Simulation summary

Compound & Symmetry & System & Theory & Result \\
\hline
NbW$_{2}$Si$_{6}$ & C222 & point defect $\mathrm{W_{Nb}}$ (q = 0), vs. pure elements, 36 atoms/cell & PET-OMAD-S (machine-learned potential) & energy of formation 0.78 eV \\
HfZr$_{3}$Se$_{4}$S$_{4}$ & C2 & - & HSE & calculated energy band gap 0.88 eV \\